DFT results

PBEsol ΔSCF on r²SCAN+rVV10 geometries gives a surface Hf atom (bonded to 6 O, and to Cl of the adsorbate; 1.9 Å below the adsorbate-free surface's top heavy atom; one of 2 alike) beside intact adsorbed WCl6 on hydroxylated monoclinic HfO$_2$ (-111) facet with 2.3 terminal OH and 2.3 μ-OH groups per nm² (θ = 0.76 nm⁻²) (remark: its lab check passed, but had no case like this; its calibration, in a metal, may not carry over; at best metastable, as a reacted form is lower; a bond of the surface opens; less sure for a transition metal in a compound) a Hf 4f7/2 core ionization energy (relative to the vacuum level of the surface with no adsorbate, calibrated using one experimental peak) of 21.06 eV.